Compound; Space group; System; Theory; Remark; Result; experimental value
tantalum molybdenum selenide TaMoSe4; Cm; neutral Se vacancy defect (Vac_Se) (site 2 of 4), supercell of 36 atoms; r2SCAN; -; density of states N(E) averaged over approximately EF ± 0.4 eV 0.406 states/eV per atom; -
Ge5STe4; Cm; (010)-oriented surface, 8.1 Å thick; PBE; -; VBM depth below vacuum 4.58 eV; -
Ge2SeTe; Cm; -; HSE06; -; calculated bandgap 0.76 eV; -
In2Ga3AsN4; P1; Be substituting for Ga (Be_Ga) (site 1 of 3), sublattice concentration 1/9; PBE0; -; "calculated energy separation between the highest filled and lowest empty states 1.177 eV; total spin moment per cell 1 μ_B; maximum site-projected spin moment 0.231 μ_B"; -
PbAl2SnO6; R3; -; PBEsol; -; hole conductivity effective mass (directional harmonic mean) 1.771 m₀; -
tungsten manganese boride WMn2B4; Immm; (010)-oriented surface, 6.2 Å thick; r2SCAN; -; work function φ 4.99 eV; -
Pb2GeSi5; Cmm2; Al substituting for Pb, 25% Al; r2SCAN; -; "a-axis length 7.939 Å; unit cell dimension b 8.107 Å; unit-cell parameter c 5.934 Å; mean distance between the dopant and its 4 nearest neighbours 2.472 Å; volumetric strain based on volume per atom -3.300 %"; -
zirconium(IV) oxide; Ccce; neutral O vacancy defect (Vac_O), (110) biaxial strain ε = +2%, 24-atom cell, Zr-rich limit; SevenNet-l3i5 (machine-learned potential); -; defect formation energy 1.05 eV; -
Ga6P5As; P3m1; neutral H interstitial (H_i), supercell of 48 atoms; SCAN; doubtful: the moment doesn't fit the electron count, so bands are partly filled on this k-mesh; "total spin moment per cell 0.555 μ_B; maximum site-projected spin moment 0.083 μ_B"; -
tungstenite (tungsten(IV) sulfide); P63/mmc; N substituting for S (N_S), (0001)-oriented, in-plane biaxial strain of +2%, 1 of 16 sites doped; PET-MAD-S 1.6+D3(BJ) (machine-learned potential); -; ΔE_sub 1.65 eV; -
WMo3 intermetallic; R-3m; (0001)-oriented surface, 5.4 Å thick; LDA; doubtful: it includes the strain energy of another functional's geometry; surface energy γ 3.63 J/m²; -
rhombohedral graphite (carbon); -; -; rVV10; doubtful; unit-cell parameter c 10.08 Å; a = 2.46, c = 10.1 Å (graphite, rhombohedral (β), hexagonal axes)